With HSE06, we obtain for hexagonal Ti4SnSiC2 (#187) a computed band gap of 0.00 eV.
Calculations on C10H18O3 (P-1) with HSE06 yield a computed band gap of 6.76 eV.
With HSE06, we obtain for cubic KAu3TiSe4 (#215) a computed band gap of 0.90 eV.
With r2SCAN, we obtain for tetragonal YVGe (#129) a computed band gap of 0.00 eV.
With HSE06, we obtain for trigonal Sr2O(OH)2 (#164) a computed band gap of 5.06 eV.
Calculations on hexagonal Ta3Sb2S6 (#193) with HSE06 yield a computed band gap of 0.00 eV.
With r²SCAN+U, we obtain for monoclinic Ce4CI2Br3 (#12) a computed band gap of 0.00 eV.
With HSE06, we obtain for monoclinic La2CoInO6 (#14) a computed band gap of 3.79 eV.
With HSE06, we obtain for monoclinic Ca2P6O17 (#4) a computed band gap of 7.39 eV.
With HSE06, we obtain for monoclinic RhPSe (#14) a computed band gap of 0.94 eV.
With HSE06, we obtain for tetragonal NiRh4Pd (#123) a computed band gap of 0.00 eV.
Calculations on Dy2B4O9 (P-1) with HSE06 (remark: 4f levels left out) yield a computed band gap of 7.52 eV.